Simulation summary

With r2SCAN, we obtain for the ruthenium interstitial (Ru(i)) in ordered Ga0.875Al0.125As (space group F-43m) (atomically ordered alloy) a distance from the Ru atom to its nearest neighbour, Ga (charge +2) of 2.56 Å, a distance from the Ru atom to its nearest neighbour, Ga (charge +1) of 2.55 Å and a distance from the Ru atom to its nearest neighbour, Ga (charge 0) of 2.53 Å.